First-principles data

Calculations on the magnesium-hydrogen pair (Mg_B–H_i) in h-boron nitride (at the measured lattice, charge +1, spin 1/2, about C1 symmetry, nucleus: B with 3 N at 1.44 to 1.45 Å, 1.44 Å from the atom with the most spin) with r2SCAN on HSE06 geometries (remark: in a test radical the isotropic part was over 25% off the all-electron value) yield a ¹¹B Fermi contact term A_iso of -15.2 MHz and an A_dip(¹¹B) (A∥ = A_iso + 2A_dip) of 4.50 MHz.